Computed values

* CaPtSi in P213: SevenNet-0 (machine-learned potential) volume 21.7 Å³ per atom
* Ti2MoGe2Si4 in C222, Sn substituting for Ge, 1 in 8: r²SCAN density of states within about 0.4 eV of the Fermi level 0.312 states/eV per atom
* CaGa2As2 in P63/mmc, Hg substituting for Ga, 1 in 28: LDA (remark: doubtful: it includes the strain energy of another functional's geometry) substitution energy 0.52 eV
* intermetallic NbAuAl in P6̄m2, neutral Au-on-Nb antisite defect, supercell size: 36 atoms, reference: pure elements: r2SCAN+D3(BJ)+SOC (remark: doubtful: it includes the strain energy of another functional's geometry) formation energy 0.23 eV
* intermetallic ZrCoGa (101̄0) surface in P6̄2m, t_film = 19.8 Å: PBEsol work function 4.11 eV
* ordered ZnSiP₀.₅Sb₀.₅As in C2: HSE06 calculated band gap 1.48 eV
* Hf2NbAl in Cmcm, (010) surface, 4.9 Å film: PBEsol+DMFT largest lasting moment of a d shell in the paramagnet 0.075 μB, largest instantaneous moment of a d shell 1.756 μB, mass enhancement of the quasiparticles 1.033
* intermetallic HgTl (110) surface in Pm3̄m, t_film = 10.6 Å: r2SCAN+SOC work function 3.88 eV
* CsRbK4O2Cl2 in P4/m: HSE06 volume 29.5 Å³ per atom
* TaAsO5 in P4/n, (100) surface, 13.3 Å film: PBEsol surface energy 1.10 J/m²
* intermetallic Sc₃NiAl₅ (101̄0) surface in P6̄2m, t_film = 11.6 Å: r²SCAN calculated band gap 0.00 eV
* Sc5CN4 in I4/m, (001) surface, 4.5 Å film: PBEsol surface energy 1.37 J/m²
* silver nickel chromium selenide (Ag₂NiCr₂Se₆) in C2/m, neutral Se vacancy (site 2 of 2), supercell of 33 atoms: PBEsol density of states within about 0.4 eV of the Fermi level 0.442 states/eV per atom, spin polarisation near the Fermi level -3.82 %, net spin moment of the cell 0.473 μB, largest spin moment on one atom 2.714 μB
* intermetallic RuIr in Pmma: HISS calculated band gap 0.00 eV
* ordered Cd₀.₅Zn₀.₅SnTe₂ in P1̄: PBEsol density of states within about 0.4 eV of the Fermi level 0.289 states/eV per atom
* intermetallic Nb₂Pt in I4/mcm: HSE06 density of states within about 0.2 eV of the Fermi level 0.666 states/eV per atom
* niobium vanadium sulfide (Nb₂VS₆) in P3̄1m: rVV10 energy of mixing from VS2 and NbS2 in the P-3m1 structure 1.168 meV/atom, Poisson's ratio (Hill average) 0.227
* ZnSiO₃ (112̄0) surface in R3m, t_film = 7.8 Å: optPBE-vdW (remark: doubtful: it includes the strain energy of another functional's geometry) surface energy -0.01 J/m²
* Sc4MoAl3 in Fmmm: PET-OMAD-S (machine-learned potential) volume 18.6 Å³ per atom
* HfSn₃S₇Se in Cm: r2SCAN+D3(BJ) lattice constant a 24.75 Å, lattice constant b 3.666 Å, lattice constant c 6.391 Å
* chalcopyrite CdSiAs₂ in I4̄2d, Si-site Ag, site fraction 1/8: r²SCAN lattice constant a 5.897 Å, lattice constant c 11.17 Å, mean distance from the doped site to its 4 nearest neighbours 2.525 Å, change in volume per atom 1.400 %
* NaAg3HfS4 in P-43m, Hg substituting for Na, 1 in 4: MGGAC net spin moment of the cell 0.997 μB, largest spin moment on one atom 0.388 μB
* palladium silver boride (Pd₆Ag₂B) in Fm3̄m, (111) surface, t_film = 9.3 Å: HSE12s density of states within about 0.2 eV of the Fermi level 0.207 states/eV per atom
* calcium rhodium gallium germanide (CaRh₂GaGe) in P4/nmm, (100) surface, t_film = 4.1 Å: vdW-DF work function 3.18 eV